{"compound": "non-crystalline SiO2 with 4.1 surface OH groups per square nanometer", "system": "reaction Ru(cymene)(chd) → Ru(cymene)* + chd (with further changes of bonds; Ru(cymene)(chd) = (1,3-cyclohexadiene)(p-cymene)ruthenium), 1.45 nm² supercell, gas pressure 10 Pa", "method": "transition-state theory on HSE06-D3(BJ)//r2SCAN+rVV10", "remark": "r2SCAN+rVV10 missed its lab check on sticking probabilities; a lower path may exist; one patch of a glass that a learned potential made; other bonds change too; the products lie above the transition state; the saddle may be that of another motion; the slab has a lower form; with estimated vibrations", "Arrhenius activation energy of the reaction from the adsorbed state at 250 °C [eV]": 1.90, "log10(k/s⁻¹) from the adsorbed state at 250 °C": -6.2, "decadic logarithm of the reaction probability per incident molecule at 250 °C": -13.4}
{"compound": "amorphous Si3N4 film surface with NH2 and NH site densities of 4.3 and 4.3 nm⁻², respectively", "system": "reaction N-H* + MoO2Cl2 → N-MoO2Cl* + HCl at a full inhibitor layer of butylamine (bound by BuNH2 → C4H11N*; 1.7 per nm²), less one molecule per cell,, 1.16 nm² supercell, gas pressure 10 Pa", "method": "transition-state theory on optB88-vdW//r2SCAN+rVV10", "remark": "not checked against measurements; from a constrained structure, not a true saddle; its edge-sharing tetrahedra may be unusually reactive; one patch of a glass that a learned potential made; the products lie above the transition state; the slab has a lower form; with estimated vibrations", "Arrhenius activation energy of the reaction from the adsorbed state at 400 °C [eV]": 0.57, "log10(k/s⁻¹) from the adsorbed state at 400 °C": 9.0, "decadic logarithm of the reaction probability per incident molecule at 400 °C": 0.0}